First-principles data

GaNbO$_3$ [#148]
functional: r2SCAN+rVV10
magnetization M: 0.0 μ_B/atom

wurtzite SiC
functional: an optimally tuned hybrid (PBE-based)
offset of the lowest direct gap above the band gap, calculated with the optimally tuned hybrid: 1.89 eV
optimally tuned short-range exact-exchange fraction: 25.0 %
spread Ω of the Wannier function used in the optimal tuning: 1.99 Å²

SrCa3Ni4(SO4)8 [C2]
functional: DFT-PBEsol
magnetization M: 0.0 μ_B/atom

MgPd$_5$Sb [#123]
functional: DFT-r2SCAN
heat of formation: -0.5 eV/atom

orthorhombic LiGaS$_2$
functional: the study of doping limits (r2SCAN+rVV10, against HSE06's band edges)
depth of the n-type pinning level below the bottom of the conduction band: 0.90 eV
VBM-referenced Fermi energy at the hole-doping limit: 0.71 eV
max(n-type doping limit below CBM, p-type doping limit above VBM): 0.90 eV

HgAl$_2$Te$_4$ [#82]
functional: r2SCAN+rVV10
magnetization M: 0.0 μ_B/atom

Mn$_{12}$Ge$_5$ [#87]
functional: DFT-r2SCAN
highest magnetic moment on any atom: 3.85 μ_B
μ$_{0M}$: 0.65 T
modulus of the electron spin polarization P(E$_F$): 62 %
min(E$_{non}$-FM) − E$_{FM}$: -79 meV per magnetic atom

ScHf [#51]
functional: DFT-r2SCAN
cell volume per atom: 23 A^3/atom

Zr4Ga3Ge [Imm2]
functional: DFT-r2SCAN
bulk modulus K: 126 GPa

(111) L12 Fe$_3$Ni surface [#221]
functional: DFT-r2SCAN
surface energy γ: 2.3 J/m2

Ta$_3$SiC [#63]
functional: DFT-r2SCAN
D$_{calc}$: 13.67 g/cm³
ΔE vs. competing phases: 12 meV/atom
cohesive energy of the solid: 7.91 eV/atom
N(E$_F$): 0.40 per eV per atom

ordered Sc$_{0.25}$Ga$_{0.75}$N [#8]
functional: DFT-HSE06
computed minimum direct band gap: 3.46 eV
computed electronic band gap E$_g$ with SOC included: 3.40 eV
D$_{calc}$: 5.31 g/cm³
ΔE vs. competing phases: 133 meV/atom

TaGa2 [P6222]
functional: DFT-r2SCAN
cell volume per atom: 16 A^3/atom

Sr3Ta4O12 [Im-3m]
functional: DFT-r2SCAN
computed bandgap: 0.0 eV

MgCdZn2Te4 [I-4]
functional: DFT-r2SCAN
modulus of rigidity: 18 GPa
Young's modulus E: 48 GPa

β-Ga2Se3 [Cc], Ge on Se's site
functional: the study of a defect (r2SCAN, along one configuration coordinate)
full width at half maximum of the defect emission at 300 K: 0.38 eV
Huang-Rhys factor of the defect: 30.4